Simulation summary

PBEsol predicts that AsNiTi in Pnma (geometry optimized at the r²SCAN level, axis convention b < a < c) has an a-axis ρ₀λ figure of merit in the constant-mean-free-path approximation of 15.2 ×10⁻¹⁶ Ω m², a ρ₀λ product along b (constant mean free path approximation) of 29.0 ×10⁻¹⁶ Ω m², a ρλ along the c axis at constant λ of 23.2 ×10⁻¹⁶ Ω m² and a product of bulk resistivity and electron mean free path ρ0λ (constant λ, conductivity averaged over directions) of 20.9 ×10⁻¹⁶ Ω m².

r²SCAN+rVV10//rev-vdW-DF2 predicts that the surface reaction RuO(Me-amd)(ads) → Ru(Me-amd)(ads) + O(ads) on Ru(0001) (Me-amd: N,N'-dimethylacetamidinate) (remark: the same calculation in rev-vdW-DF2 missed its lab check) has an activation energy from the adsorbed reactant of 0.54 eV.

DD-r²SCAN predicts that the V_O–H_i center in beta-gallium(III) oxide in C2/m (4-fold Ga-coordinated O site, mean distance 2.01 Å, total magnetic moment 0 μB for q = +3 and 1 μB for q = +2, metastable configuration for q = +2) (remark: one charge is never the lowest (negative U); the pair isn't bound at some charges; from an extrapolated curve; such values missed their lab check) has a reorganisation energy λ for q = +2, starting at the q = +3 equilibrium geometry of 0.99 eV and a Huang–Rhys factor on the q = +2 potential energy surface, starting from the q = +3 structure of 21.

ωB97M-V//ωB97X-D3(BJ) gives the gas-phase ligand exchange Cu(acac)2 + SiH2Cl2 → CuH(acac) + SiHCl2OC(CH3)(CHC(CH3)(O)) (acac: acetylacetonate) (remark: not checked against measurements) a heat of reaction ΔH at 298 K of 69.2 kJ mol⁻¹, a Gibbs free energy of reaction at 100 °C and 1 bar of 62.2 kJ mol⁻¹, a Gibbs free energy of reaction at 200 °C and 1 bar of 59.8 kJ mol⁻¹, a Gibbs free energy of reaction at 300 °C and 1 bar of 57.3 kJ mol⁻¹ and a Gibbs free energy of reaction at 400 °C and 1 bar of 54.7 kJ mol⁻¹.